Task: estimate the PBEsol + harmonic transition-state theory on rescaled r2SCAN geometries and vibrations result for O_i diffusion in Ti5Si3 (pentatitanium trisilicide) (P63/mcm) (fastest diffusion direction [001], 1 bar O2, dilute limit assumed, compound formation neglected) (remark: not checked against measurements; beyond the dilute limit, so only a formal value).
Answer: log10 P (permeability in atoms/m/s, T = 100 °C) 58.6, log10 P (permeability in atoms/m/s, T = 400 °C) 40.0 and log10 P (permeability in atoms/m/s, T = 800 °C) 31.5